Computed values

DFT-r2SCAN run on ZnSe (No. 216), 90° Lomer dislocation, Burgers vector 1/2⟨110⟩, line along ⟨110⟩, glide plane (001), lowest core structure found, dipole array with cores 19 Å apart (remark: not checked against measurements; the crystal between the cell's cores is strongly sheared) finished: smallest bond angle in the zinc-core dislocation structure = 82 deg, upper limit of the bond-angle range at the Zn core = 140 deg, (ΔV/V_bulk)_min of the atomic Voronoi cells at the Zn core = -7.8 %, max[(V_Voronoi − V_bulk)/V_bulk] over atoms at the Zn core = 22.0 %
LAK on r2SCAN geometries run on a-InGaZnO4 cooled at a rate of 3 × 10¹² K/s, Zn atom (bonded to 4 O; 3.70 Å from the defect) at an O vacancy holding two H (charge +2; as one H on metal and a hydroxyl; the missing O was bonded to 3 In and 1 Zn; nearest metals In at 2.1 Å, In at 2.1 Å, In at 2.6 Å, Zn at 2.7 Å and Ga at 3.2 Å) (remark: such values missed their lab check; a learned potential made the glass) finished: ⁶⁷Zn NQCC (C_Q) = 18.8 MHz
rev-vdW-DF2 run on CH2OH(ads) → CH2(ads) + OH(ads) on mixed-terminated (Al/Co) CoAl(110) finished: d_TS(C-O), breaking bond = 1.89 Å, modulus of the imaginary harmonic frequency of the transition structure on a rigid slab = 288 cm^-1, net adsorbate charge at the transition state from Bader analysis = -0.92 e, zero-point energy correction to the forward activation energy = -0.06 eV
DFT (LDA) run on rutile TiO2 with 1 Ti replaced by Sc and 1 interstitial lithium in a supercell of 8 formula units, lowest arrangement found, stress-free, space group P-1, the ideal rutile cell's axes a ≤ b, single domain at 0 K and fixed strain (remark: the same calculation in r2SCAN+rVV10 missed its lab check; functionals disagree on whether it's polar; undoped rutile TiO2 comes out much too soft) finished: lowest eigenvalue of ε(0) = 107, second-largest principal static dielectric constant = 119, maximum static dielectric eigenvalue ε_max = 303
ωB97M-V//r2SCAN+rVV10 run on amorphous HfO2 with 6.7 OH per 100 Å² of surface, reaction Hf(NEtMe)4 → HfC12H32N4(H)* (in which the surface's O-H bond parts, with what it took from the surface in brackets; Hf(NEtMe)4 = tetrakis(ethylmethylamido)hafnium) at a full inhibitor layer of (dimethylamino)trimethylsilane (bound by SiMe3(NMe2) + H* → SiC3H9* + C2H7N; 2.5 per nm²), less one molecule per cell,, 1.19 nm² cell (remark: not checked against measurements; a product has no bond to the surface, and might desorb; one patch of a glass that a learned potential made) finished: reaction energy with the products still adsorbed, referenced to the separated reactants = -1.12 eV
DFT-r2SCAN run on wurtzite GaN (P63mc), Zr on Ga's site next to a vacancy of Ga, in the lowest form on its migration path (remark: a rival form or path lies close; not checked against measurements) finished: lowest diagonal component of the elastic dipole tensor in its principal axes, for charge state -2 and a Fermi level at the valence band edge (positive if it swells the crystal) = 1.5 eV, middle eigenvalue of the elastic dipole tensor, charge state -2, E_F at the valence band maximum (positive for lattice expansion) = 12.6 eV, P_1 in the -2 charge state for E_F = E_v (elastic dipole principal values ordered P_1 ≥ P_2 ≥ P_3, positive for dilatation of the crystal) = 13.9 eV
r2SCAN+rVV10 run on free-standing (100) slab of tetragonal (P42/nmc) ZrO2 with 8 cation layers, indexed on a 3.6 × 3.6 × 5.2 Å cell, with 1 × (O replaced by NH) on each face per 37 Å² cell (remark: not checked against measurements; it may have no barrier to the lower form; only metastable) finished: mean bond length of N bound to 4 cations (inside the film) = 2.15 Å, mean Bader charge of N bound to 4 cations (inside the film) = -1.64 e
rev-vdW-DF2 with HSE06 band edges run on zinc blende GaP (No. 216), Cu_Ga, with the pure elements as reservoirs (remark: not checked against measurements) finished: defect formation enthalpy with the Fermi energy at midgap = 1.19 eV, stable charge state q at midgap E_F = -2 e
r2SCAN+SOC run on Y3Rh2Si3 (No. 63), r2SCAN structure, axes a < b < c finished: Sharvin conductance per unit area through the (001) plane = 0.183 ×10¹⁵ S/m², Sharvin conductance per unit area through the (100) plane = 0.319 ×10¹⁵ S/m², Sharvin conductance per unit area through the (010) plane = 0.227 ×10¹⁵ S/m², Sharvin conductance per unit area through the (110) plane = 0.312 ×10¹⁵ S/m², Sharvin conductance per unit area through the (101) plane = 0.316 ×10¹⁵ S/m², Sharvin conductance per unit area through the (011) plane = 0.224 ×10¹⁵ S/m²
HSE06 on r2SCAN geometries run on a-In-Zn-O (cation ratio In:Zn = 1:1), O atom (bonded to 2 In and 2 Zn; 3.23 Å from the defect) at an O vacancy holding one H (charge +1; as H on metal; the missing O was bonded to 3 In and 1 Zn; nearest metals In at 2.0 Å, In at 2.3 Å, In at 2.5 Å, Zn at 2.6 Å and Zn at 2.6 Å) (remark: such values missed their lab check; a learned potential made the glass) finished: C_Q(¹⁷O) = -2.22 MHz
r2SCAN+rVV10 run on hydrogenated amorphous SiCN with 21 atomic percent hydrogen (simulated as Si46N32C26H28), reaction Si-N + HF → Si-F + H-N of one molecule with one Si-N bond, at one 1.73 Å bond picked as typical, with the attacked Si bonded to 2 N and 2 C, and the leaving N to 3 Si at angles of 121° and 122° to the bond, with the molecule beside it, before it reacts (remark: the glass is a bond-switching model) finished: d(Si–N) between the attacked and leaving atoms = 1.73 Å, distance of the molecule's fluorine atom from the attacked silicon atom = 4.72 Å, internuclear distance r from the transferred H to the F of the attacking molecule = 1.07 Å, interatomic distance between the departing N and the migrating H = 5.62 Å
r2SCAN+rVV10 run on pyridine adsorbed on a free monolayer of MoS2, coverage 0.72 per nm², intact finished: surface distortion energy = 0.00 eV, ΔE_def of the adsorbate = 0.00 eV, adsorbate-slab interaction energy, excluding deformation energies = -0.47 eV, nonlocal correlation contribution to the adsorption energy (dispersion) = -0.33 eV